AlBr2I adsorbed on Al-terminated Al3Ti(110); RPBE//rev-vdW-DF2 (remark: the same calculation in rev-vdW-DF2 missed its lab check); adsorption energy (negative if bound): -1.31 eV; formation energy (against Al(s), HBr(g), HI(g) and H2(g)): -4.14 eV
SiH4 on clean β-Ga2O3(010), molecular adsorbate, areal density 0.73 nm⁻²; rev-vdW-DF2//r2SCAN+rVV10 (remark: not checked against measurements; partly dissociated, with a bond stretched by over 18%; the surface is metastable, as it has a lower form; at best metastable, as a reacted form is lower in r2SCAN+rVV10); adsorption energy (negative if bound): -1.18 eV